First-principles data

compound  system  functional  remark  result
loss of one H atom from adsorbed AlH<sub>3</sub>Cl to the Mo(110) surface, leaving AlH<sub>2</sub>Cl* and H*  -  optB88-vdW//rev-vdW-DF2  the same calculation in rev-vdW-DF2 missed its lab check; a bond is so stretched that an adsorbate may be little more than its pieces; the path may not begin at the reactant's pose; no saddle was found on the path  maximum energy along the proposed reaction path, relative to the adsorbed reactant 0.03 eV
fluorinated α-Al2O3(0001), with 15.3 bridging F per nm², then modified (O replaced by 2 F: 4.4 per nm²)  recoil ejection of AlF from the surface, kick along the outward normal to the group AlF as a whole with ligands that it shared with its neighbours, which has 5 Al-F and 1 F-Al bonds to the surface and whose Al lies 1.17 Å below the highest atom, 1.37 nm² cell at 0 K, one trajectory after a recoil of 10.09 eV, the departing fragment being the kicked atoms with any ligands that hung on them, less any that have broken away  r²SCAN molecular dynamics  -  kinetic energy of the departing fragment along the surface normal at t = 109.63 fs 0.72 eV; kinetic energy of the departing fragment along the surface normal at t = 137.94 fs 0.57 eV; kinetic energy of the departing fragment along the surface normal at t = 173.94 fs 0.81 eV
Ge atom dissolved interstitially in amorphous NbN  relaxed from the largest voids, mean over sites  DFT-r2SCAN  not checked against measurements; a learned potential made the glass; the glass settled further at some sites  formation energy in the Ge-rich limit (bulk Ge reference) 1.28 eV
amorphous 1:3:6 indium-gallium-zinc oxide  O atom (bonded to 1 Ga and 2 Zn; to 1 Ga and 3 Zn without the defect; 2.78 Å from the defect) at interstitial H (charge -1; as a hydroxyl; nearest metals Zn at 2.3 Å, Zn at 2.3 Å, Zn at 2.6 Å, Zn at 2.7 Å and In at 2.8 Å)  LAK on r²SCAN geometries  such values missed their lab check; a learned potential made the glass; metals trap two of the electrons, and in HSE06 such forms are almost never as stable as charge +1  ¹⁷O quadrupolar coupling constant C_Q 4.06 MHz